First-principles data

an interstitial Ag atom in a-SiOₓ (x = 1.5) (lowest-energy site per supercell, averaged over supercells) was studied in DD-PBE0 on r²SCAN geometries (remark: not checked against measurements; the glass is a bond-switching model; charge or spin leaves the guest in some cells), where its transition level above valence band (+1/0) equals 3.16 eV and its transition level above valence band (0/-1) equals 3.74 eV.
Mg on In's site in bixbyite In2O3 (Ia-3) (on the In site with 6 O neighbours at a mean 2.19 Å, net spin 1 μB at charge 0 and 0 μB at charge -1, in a metastable form at charge -1) was studied in DD-r²SCAN (remark: the same atoms are lower as another defect), where its transition level above valence band (0/-1) equals 1.31 eV and its transition level below conduction band (0/-1) equals 2.21 eV.
The P(Mg) defect in normal spinel MgAl2O4 was studied in G0W0@r²SCAN + r²SCAN relaxation energies (remark: an unsure finite-size correction; the host's gap may be too narrow; not converged with the cell's size; not checked against measurements), where its transition level above valence band (+3/+1) equals 5.22 eV.
Within DD-r²SCAN, the Al(Hf)-Al(Hf) associate in monoclinic HfO2 (M_tot = 1 μ_B at q = -1, M_tot = 0 μ_B at q = -2, metastable state at q = -1) (remark: one charge is never the lowest (negative U)) is found to have a transition level above valence band (-1/-2) of 1.57 eV and a transition level below conduction band (-1/-2) of 5.01 eV.
Within HISS, Cd on Ga's site next to Cd on Ga's site in wurtzite GaN (P63mc) (net spin 3 μB at charge +1 and 2 μB at charge 0) (remark: the spin is unsure; this method missed its lab check) is found to have a transition level above valence band (+1/0) of 0.28 eV and a transition level below conduction band (+1/0) of 3.78 eV.
Within r2SCAN, the Si(Hf) defect in HfZrO4 (Pc) (M_tot = 0 μ_B at q = 0, M_tot = 1 μ_B at q = -1, metastable state at q = -1) (remark: it has rearranged away from the named sites; this method missed its lab check) is found to have a transition level above valence band (0/-1) of 4.43 eV and a transition level below conduction band (0/-1) of 0.04 eV.
The V(Sc) defect in bixbyite Sc2O3 (on Sc bonded to 6 O at 2.12 Å on average, magnetization 0 μB per cell at charge +1 and 1 μB per cell at charge 0) was studied in HSE06 (remark: the spin is unsure; may be a broken-symmetry spin state), where its transition level above valence band (+1/0) equals 0.90 eV and its transition level below conduction band (+1/0) equals 4.81 eV.
The Ag(i) defect in argutite (GeO2) was studied in G0W0@r²SCAN + r²SCAN relaxation energies (remark: a lower state may be missing; less sure for a partly filled d or f shell; the host's gap may be too narrow; not converged with the cell's size; not checked against measurements), where its transition level above valence band (+2/+1) equals 1.67 eV.